Simulation summary

At the r²SCAN shifted to the HSE06 gap with spin–orbit coupling level, Tl2BiNpO6 (Fm-3m) shows an optical absorption coefficient for vertical transitions at a wavelength of 589 nm of 8.1 per μm and an ideal PCE at 0.5 μm absorber thickness (direct transitions only) of 23.8 %.
At the DFT-r2SCAN level, the Sr-Pd-Zn-Sn compound Sr2PdZn3Sn4 (No. 115) shows a plasma frequency ω_p of 4.78 eV, a root-mean-square Fermi velocity of 7.71 ×10⁵ m/s, a product of resistivity and mean free path of 17.9 ×10⁻¹⁶ Ω m², a minimum plasma frequency of 3.31 eV, a maximum plasma energy ħω_p of 5.36 eV and a ρλ along the most favorable axis of 14.4 ×10⁻¹⁶ Ω m².
At the DFT-r2SCAN level, the Sr-Ag-Ga compound SrAg10Ga2 (No. 69) shows a reflectance at a wavelength of 450 nm of 72 %, a reflectance at a wavelength of 550 nm of 79 %, a reflectance at a wavelength of 633 nm of 81 % and a reflectance at a wavelength of 650 nm of 82 %.
At the DFT-r2SCAN level, La2Rh2Al (C2/c) shows a Re(ε) at 633 nm of 0.21 and an imaginary relative permittivity (2nk) at 633 nm of 19.